## atom of aluminum dislodged from its site in a GaAs lattice held at +2% strain
DFT-PBEsol results
formation energy of the Frenkel defect: 3.99 eV

## atom of thallium dislodged from its site in an InP lattice held at −1.72% strain
DFT-PBEsol results
formation energy of the Frenkel defect: 4.64 eV
relaxation volume of the defect pair: -13.1 Å³

## In knocked out of AlAs at +2.3% strain
DFT-PBEsol results
formation energy of the Frenkel defect: 5.16 eV
relaxation volume of the defect pair: -0.00746 Å³

## Si knocked out of SiC at −1% strain
DFT-PBEsol results
formation energy of the Frenkel defect: 13.7 eV